Within r²SCAN+rVV10, the (010) surface of Sc7As2Te2 in Imm2 is found to have a surface energy per unit area of 0.99 J m⁻².
The (112) face of NiNbP in Pnma, orthorhombic (ISPIN = 1) was studied in r2SCAN meta-GGA, where its surface energy per unit area equals 1.83 J m⁻².
Within r2SCAN meta-GGA, the (110) face of beta1-ZnNi (ISPIN = 1) is found to have a surface energy per unit area of 1.89 J m⁻².
Within r2SCAN meta-GGA, the (101̄3) face of SnCuSc in P6₃mc, hexagonal is found to have a surface energy per unit area of 1.41 J m⁻².
Within r2SCAN meta-GGA, the (010) face of Ba₅Ru₂O₁₁ in C2/c, monoclinic is found to have a surface energy per unit area of 0.80 J m⁻².
The (110) face of Ga₄As₃P in P4̄3m, cubic was studied in r2SCAN meta-GGA, where its surface energy per unit area equals 0.76 J m⁻².
Within DFT (PBEsol), the (112) face of tetragonal Pt₂Si is found to have a surface energy per unit area of 1.64 J m⁻².
The (101) surface of Al4SiC4 in Pnma was studied in r2SCAN meta-GGA, where its surface energy per unit area equals 2.09 J m⁻².